Computed values

Within HSE, rock-salt CoO (space group Fm-3m) is found to have a calculated band gap of 3.52 eV. WCr2Se5 (space group P-3) was studied in r2SCAN+rVV10, where its formation energy equals -0.71 eV/atom. CoI2O9 (space group P-3c1) (double counting: following, kelvin: 600) was studied in PBEsol+DMFT at 600 K, where its magnetic ions' share of the states at the poorer edge of that gap equals 62 %. Within r²SCAN, NpBN (space group Cmcm) is found to have a formation energy of -1.24 eV/atom. MgCu2Y2S5 (space group C2/c) was studied in r2SCAN+rVV10, where its volume equals 18.5 Å³/atom. Within r²SCAN, the (101) surface of LiFe2Ga4 (space group P4/mmm) is found to have a surface energy of 1.29 J/m2. Cu3AlAs2 (space group P-4m2) was studied in r2SCAN+rVV10, where its net magnetic moment equals 0.00 μB/atom. Within r2SCAN+DMFT at 600 K with a fixed double counting, paramagnetic, ZnCo (space group R-3m) is found to have a paramagnet's gap by DMFT of 0.0 eV, a largest instantaneous local moment along one axis by DMFT of 1.45 μB and a paramagnet's largest lasting local moment along one axis by DMFT of 0.50 μB.